According to r2SCAN+rVV10, the reaction Si-Si + NH3 → Si-NH2 + H-Si of one molecule with one Si-Si bond in a-Si:H supercell of composition H12Si108 (hydrogen atomic fraction 10%) (attack on Si bonded to 4 Si at one representative 2.33 Å bond, displacing Si bonded to 4 Si at 98°, 99° and 102° to the breaking bond) (remark: barely checked against measurements; a learned potential made the glass; other bonds change too; some cells of the glass have a lower form; probably about 0.2 eV too low, to judge by coupled cluster on molecules) has a transition-state energy relative to the gas-phase molecule and pristine glass of 4.76 eV.
At the PBEsol + Boltzmann transport with a constant mean free path level, Pt5La (P6/mmm, hexagonal) (after r2SCAN structural relaxation) (remark: the same calculation in r2SCAN missed its lab check; so anisotropic that a polycrystal's value can lie far from the mean) shows an apparent carrier density 1/(e·abs(⟨RH⟩)) at 295 K of 5.45 ×10²² cm⁻³ and a Hall mobility per nanometre of carrier mean free path (T = 295 K) of 1.09 cm² V⁻¹ s⁻¹.
According to PBE0-D3(BJ)/SMD//B3LYP-D4 with 12 explicit outer waters, [CrCl2(H2O)4]⁺(aq) + Cl⁻(aq) ⇌ [CrCl3(H2O)3](aq) + H2O (remark: the same calculation in ωB97M-V/SMD missed its lab check; the method's mean absolute error on like measurements is 2.2 log units) has a lg K for complex formation at 25 °C of -3.0.
At the r2SCAN on HSE06 geometries level, a Cu_Ga center in beta-gallium(III) oxide (charge 0, spin 1, on the Ga site with 6 O at a mean 2.00 Å, about Cs symmetry, nucleus: O with 2 Ga at 1.83 Å and 1 Cu at 1.94 Å, 1.94 Å from the atom with the most spin) shows a ¹⁷O quadrupole coupling constant of 7.44 MHz and a Voronoi atomic spin population ρ of 0.112 electrons.
At the ωB97M-V/SMD//B3LYP-D4 level, HF-induced Si–O scission of Si(OSiH3)2(NH2)-OSiH3 (SiON cluster model) in water (associative pathway, 3 additional explicit waters, etchant concentration 1 mol/L) (remark: this method missed its lab check) shows a Gibbs free energy of the third intermediate (adduct) relative to the separated reactants at 25 °C of 4.9 kJ mol⁻¹, a ΔG of adduct intermediate IM4 with respect to the separate reactants at 25 °C of 5.5 kJ mol⁻¹ and a G_rel of the product complex (25 °C, reference: infinitely separated reactants) of -26.0 kJ mol⁻¹.
According to LDA on r2SCAN+rVV10 geometries, a vacuum-separated ZrO2 (101) slab containing 4 cation planes and constructed from the non-centrosymmetric orthorhombic structure (space group Pca2_1) (P ∥ c, OH⁻(ads) on the P+ face and H⁺(ads) on the P− face, 1 of each per 37 Å² cell) (remark: not checked against measurements) has a surface formation energy (mean of both faces, relative to the crystal and free H2O at 0 K) of 1.3 J m⁻², an E_rel w.r.t. monoclinic P21/c bulk and H2O(g) at 0 K of 779.2 meV per cation, an energy of the uncleaved crystal above the bulk monoclinic phase (space group P21/c) of 40.1 meV per cation and an energy of reaction of the pristine film with H2O, per charge pair formed on its faces (negative if exothermic) of -2.562 eV.
At the r2SCAN-D4//ωB97X-D3(BJ) level, gaseous Co(O)H2⁻ (triplet, anion of: dihydridooxocobalt) (remark: the singlet is spin-contaminated, so the true gap is probably about twice this; a ground state's spin is unsure) shows a S–T gap E_singlet − E_triplet (without ZPVE) of 0.33 eV.
According to HSE06 (relaxed in HSE06), a substitutional fluorine impurity (F_O) in amorphous In-Ga-Zn-O of composition In:Ga:Zn = 3:2:1 (O site, originally CN = 3 with r(O–Ga) = 1.86, 1.95 Å and r(O–In) = 2.15 Å, EC − EF = 0, w.r.t. ½F2 and ½O2) (remark: a learned potential made the glass; not checked against measurements; one site in one model) has a defect formation energy, q = -1 of 0.81 eV.
At the LAK on r2SCAN geometries level, an O atom (bonded to 2 In and 2 Ga; 3.03 Å from the defect) at an O vacancy holding one H (charge -1; as H on metal; the missing O was bonded to 2 In and 1 Ga; nearest metals Ga at 1.7 Å, In at 2.1 Å, Zn at 2.7 Å, In at 3.4 Å and Zn at 3.5 Å) in amorphous indium gallium zinc oxide with an atomic ratio of In:Ga:Zn = 4:2:3 (remark: such values missed their lab check; a learned potential made the glass; it may ionize in a larger cell; metals trap two of the electrons, and in HSE06 such forms are almost never as stable as charge +1; includes a lasting rearrangement of the glass) shows a C_Q(¹⁷O) of 4.37 MHz.
At the LAK with a full core hole on r2SCAN geometries level, an O atom (neighbours Ga at 1.83 Å (which has 4 O), In at 2.12 Å (5 O), In at 2.14 Å (6 O); 3.62 Å from the defect) at an O vacancy (charge 0; the missing O was bonded to 2 In and 1 Ga; nearest metals Ga at 1.6 Å, In at 2.0 Å, In at 2.6 Å, In at 2.9 Å and In at 3.7 Å) in amorphous In-Ga oxide (In:Ga = 3:1) (1 eV broadening, energy scale calibrated to ZnO's measured peak) (remark: such values missed their lab check; a learned potential made the glass) shows an O K-edge XANES onset energy at σ = 0.25 Mb of 531.93 eV, a center of gravity of the O K-edge absorption from 528 to 548 eV of 538.32 eV, an energy of the 1st of 2 peaks in the oxygen K-edge X-ray absorption spectrum of 533.9 eV and an energy of the 2nd of 2 peaks in the O K-edge XANES of 536.6 eV.
At the r2SCAN level, ZnO (space group P63mc) doped with 1.2×10²¹ cm⁻³ Se (2.78% of the O sublattice) (neutral dopants on a regular lattice, r2SCAN cell of the dopant-free crystal, SOC off) (remark: not checked against measurements) shows a conduction band velocity normalized to the undoped band's at the level one electron per dopant would reach (corrected for the dopant array's band folding) of 1.01, an unfolded conduction-band spectral weight at the Fermi level expected for one electron per dopant of 95 %, a selenium admixture in the conduction band at the level reached if each dopant gave one electron of 1.9 % and a projected weight of the undoped conduction band on the atom to be replaced, at the level one electron per dopant would reach of 1.6 %.
According to PBEsol on HSE06 geometries, the v_O–In_Hf complex in m-hafnia (charge 0, spin 1/2, on the O site with 3 Hf at a mean 2.08 Å, about C1 symmetry, nucleus: Hf with 6 O at 2.03 to 2.16 Å, 3.86 Å from the atom with the most spin) (remark: this charge is never the stable one) has a Voronoi atomic spin population ρ of 0.114 electrons.
At the B2GP-PLYP-D3(BJ)//ωB97X-D3(BJ) level, the gas-phase dissociative electron attachment e⁻ + Si(nBu)F2 → Si(nBu)F + F⁻ (remark: not checked against measurements) shows a 0 K thermochemical threshold energy of 1.87 eV.
According to detailed balance with unit sticking on optB88-vdW//rev-vdW-DF2, NiCp2 adsorbed on Ni(111) (remark: the same calculation in rev-vdW-DF2 missed its lab check on binding energies) has a lg(k_des/s⁻¹) at T = 200 °C of -0.1, a lg(k_des/s⁻¹) at T = 300 °C of 2.9 and a lg(k_des/s⁻¹) at T = 400 °C of 4.9.
At the PBEsol level, cleavage through a sheet of interstitial H in the (0001) plane of Co (P63/mmc) (6.37 H per nm² or 1 per 3 primitive cells of the plane, neutral cell, cut between atomic planes 1.98 Å apart) (remark: not checked against measurements) shows a relaxed work of separation W_sep (both surfaces combined) of 4.43 J m⁻².
At the CCSD(T) with measured sublimation enthalpies level, the reaction Ru(EtCp)2(g) + 7 N2H4(g) → Ru(s) + 14 HCN(g) + 16 H2(g) shows a reaction enthalpy ΔH at T = 298 K of 10.95 eV.
At the rev-vdW-DF2 level, an ordered monolayer of the carboxylic acid C7HF5O2 (R-COOH → RCOO* + ½ H2, R = pentafluorophenyl) on Cu(111) (clean surface) (3.64 molecules/nm², 2 per cell) shows a mean count of surface attachment bonds of 2.5 per molecule and an average adsorbate–substrate bond length d(O–Cu) of 2.07 Å.
At the HSE06 level, Zn on Si's site in 4H-SiC (P63mc) (4H polytype, charge -1, spin 1/2, on the hexagonal site of Si, about Cs symmetry, nucleus: Si with 4 C at 1.85 to 1.89 Å, 1.85 Å from the atom with the most spin) (remark: the isotropic part lacks core polarization) shows a ²⁹Si isotropic hf coupling (Axx + Ayy + Azz)/3 of 23.6 MHz and an anisotropic ²⁹Si hyperfine constant b (A∥ = a + 2b) of 0.33 MHz.
According to RPBE ΔSCF on r2SCAN+rVV10 geometries, a surface Ti atom (bonded to 5 N, and to C of the adsorbate; level with the adsorbate-free surface's top heavy atom) beside the adsorbed product of the step Ru(dmbd)(CO)3 → Ru(dmbd)(CO)2* + CO* (dmbd = 2,3-dimethylbutadiene) on bare TiN(100) surface (θ = 0.86 nm⁻²) (remark: its lab check passed, but had no case like this; the product may have lower forms) has a XPS chemical shift of Ti 2p3/2 from the substrate component of -0.03 eV.
According to r2SCAN+rVV10, wz-GaN with a cation-site B concentration of 8.33% ((0001)-oriented film at -1% biaxial strain, single Ga44B4N48 special quasirandom structure) has an ECN of Ga of 4.0, a mean bond distance of Ga to its bonded neighbours of 1.929 Å, an ECN of B of 3.9, a mean bond distance of B to its bonded neighbours of 1.639 Å, an ECN of N of 3.7 and a mean bond distance of N to its bonded neighbours of 1.879 Å.
According to optB88-vdW//rev-vdW-DF2, Ni(C2H5)Cl* → NiCl* + C2H5* on Al/Ni-terminated NiAl(110) (remark: the same calculation in rev-vdW-DF2 missed its lab check) has a barrier height from the adsorbed reactant to the transition state of 0.59 eV.
At the detailed balance with unit sticking on r2SCAN+rVV10//rev-vdW-DF2 level, cyclopentadiene on the Ir(211) surface (remark: the same calculation in rev-vdW-DF2 missed its lab check on binding energies) shows a lg(k_des/s⁻¹) at T = 200 °C of -21.0, a lg(k_des/s⁻¹) at T = 300 °C of -14.2 and a lg(k_des/s⁻¹) at T = 400 °C of -9.4.
According to r2SCAN-D4//ωB97X-D3(BJ), the dissociative attachment process e + C2F3Br → F + CFBrCF⁻ in the gas phase (parent molecule: bromotrifluoroethylene) (remark: not checked against measurements) has a 0 K thermochemical threshold energy of 2.85 eV.
According to r2SCAN+rVV10, the band of the bend of GeH bonded to three Ge (2 modes per cell) at the reacting site before the step I* + H* → HI(g) (at facing atoms of two dimer rows (Ge-I and Ge-H)) on Ge(001)-2×1 without spectator adsorbates (simulation cell of 2.6 nm²) (remark: not checked against measurements; this method's intensities are noisy on Si and Ge, and weak ones by twofold or more) has an IR intensity per cell with the field normal to the surface of 0.1 km/mol.
According to r2SCAN+rVV10, an N atom (in C4H11NSi; bonded to 2 C and Si; accepting an H bond from O) of the adsorbed product of the step O-SiMe2(NMe2)* + H → O-SiMe2(NMeCH2)* + H2 (earlier: SiMe2(NMe2)2 binds at O-H and loses NMe2 as HNMe2) on SiO2(101) (α-cristobalite, single SiOH: 4.9 nm⁻²) (θ = 0.61 nm⁻²) (remark: the product may have lower forms) has a shortest N–C bond length of 1.40 Å, a largest bond length d(N–C) of 1.47 Å, a nitrogen–silicon bond length of 1.77 Å, a d(H···A) of the H-bond accepted from O of 1.78 Å and a vertical distance above the highest heavy atom of the adsorbate-free surface of 1.8 Å.
At the optB88-vdW//rev-vdW-DF2 level, the reaction MoH(NH2)Cp2* → MoHCp2* + NH2* on Mo/N-terminated β-Mo2N(001) (remark: the same calculation in rev-vdW-DF2 missed its lab check) shows a barrier height from the adsorbed reactant to the transition state of 0.56 eV.
At the HSE06 level, substitutional N at the O site in amorphous InGaZnO4 (oxygen site, original nearest neighbors: Zn 1.96 Å, In 2.03 Å, In 2.08 Å) (remark: a learned potential made the glass; not checked against measurements, and a related check on crystals missed; one site in one model) shows an O-vacancy filling reaction energy vs. ½N2 (q_empty = 0, q_filled = -1, EF at CBM, favorable below zero) of 1.21 eV and an O-vacancy filling reaction energy vs. ½N2 (q_empty = +2, q_filled = -1, EF at CBM, favorable below zero) of 1.03 eV.
At the r2SCAN with HSE06 band edges level, a B_O center in α-aluminum oxide (R-3c, rhombohedral) (remark: a charge may not be stable; such peaks were too low in GaN) shows an emission maximum assuming radiative hole capture by a center of charge +1 of 2.97 eV.
According to r2SCAN, a Si dangling bond (backed by three Si) with added OH near the interface of nitrided SiO2 on Si(001) (1.4 angstroms inside the silicon from interface 1) (remark: one site in one model; the site was built around H, so may be tight; a lower structure may be missing; not checked against measurements) has an Eb (positive if bound) relative to an isolated OH radical at fixed charge 0 of 4.71 eV, a binding energy (positive if bound) relative to a free OH radical (Fermi level at the VBM of Si) of 4.71 eV, a binding energy (positive if bound) relative to a free OH radical (Fermi level at mid-gap of Si) of 4.71 eV and a binding energy (positive if bound) relative to a free OH radical (Fermi level at the CBM of Si) of 4.52 eV.
At the detailed balance with unit sticking on optB88-vdW//rev-vdW-DF2 level, CH3CHCH2(ads) on Mo(110) (remark: the same calculation in rev-vdW-DF2 missed its lab check on binding energies) shows a lg(k_des/s⁻¹) at T = 200 °C of 0.3, a lg(k_des/s⁻¹) at T = 300 °C of 3.4 and a lg(k_des/s⁻¹) at T = 400 °C of 5.5.
At the HSE06-D3(BJ)//r2SCAN+rVV10 level, the reaction SnCl2(g) → SnCl2* (addition to dangling bonds; the Sn atom bridges the two sites) at two bonded surface atoms (bare Si and bare Si) on H/Si(110) surface, H-covered everywhere but the reaction site (surface supercell of 1.25 nm²) (remark: not checked against measurements) shows an energy change on going from the separated reactants to the product of -1.34 eV.
According to HSE06, Mo on Ce's site in ceria (CeO2) (Fm-3m) has a nearest-neighbor Mo-O distance (charge state +2) of 1.78 Å, a distance of the Mo atom from the lattice site, charge +2 of 0.01 Å, a nearest-neighbor Mo-O distance (charge state +1) of 1.78 Å, a distance of the Mo atom from the lattice site, charge +1 of 0.03 Å, a nearest-neighbor Mo-O distance (charge state 0) of 2.11 Å and a distance of the Mo atom from the lattice site, charge 0 of 0.09 Å.